Calculated properties

| Crystal | Space group | System | Method | Remark | Result |
|---|---|---|---|---|---|
| C₂₆H₂₆Br₂N₂S₃ | P1̄ | - | r2SCAN+D3(BJ) | doubtful | hole effective mass mh* harmonically averaged over directions 8.062 m_0 |
| BaGe₃O₄ | P6̄2c | on the lattice of BaSn3O4 | PBEsol | - | hole effective mass mh* harmonically averaged over directions 1.014 m_0; Hill-averaged shear modulus GH 14.22 GPa; VRH-averaged elastic modulus E 32.67 GPa; elastic stiffness c11 17.83 GPa; elastic stiffness c12 9.57 GPa |
| Sr₂BiSbO₆ | R3̄ | at 12 GPa | PBEsol+D3 | - | hole effective mass mh* harmonically averaged over directions 1.193 m_0 |
| MgZn₅S₄Te₂ | R3 | - | vdW-DF-cx | - | hole effective mass mh* harmonically averaged over directions 0.369 m_0 |
| C7H8S | P21 | at 2 GPa | LDA | - | hole effective mass mh* harmonically averaged over directions 6.492 m_0 |
| Li5PS | P4/mmm | - | PBEsol | - | hole effective mass mh* harmonically averaged over directions 0.432 m_0; Hill-averaged shear modulus GH 38.78 GPa; VRH-averaged elastic modulus E 89.86 GPa; elastic stiffness c11 109.0 GPa; elastic stiffness c12 -1.14 GPa |
| GeBi₂Sb₂S₇ | P3m1 | - | rev-vdW-DF2 | - | hole effective mass mh* harmonically averaged over directions 0.418 m_0 |
| SnPbCd₂Br₄I₄ | P1̄ | +2.25% biaxial strain in the (100) plane | r2SCAN+rVV10 | - | hole effective mass mh* harmonically averaged over directions 1.229 m_0; E(ε) − E(0) 3.291 meV per atom; average of the two in-plane principal stresses (tension taken as positive) 0.627 GPa |